{"formula": "ordered W0.5Mo0.5", "sg": "#74", "case": "started as C2/m", "xc": "GGA-PBEsol", "formation energy per atom [eV/atom]": -0.01}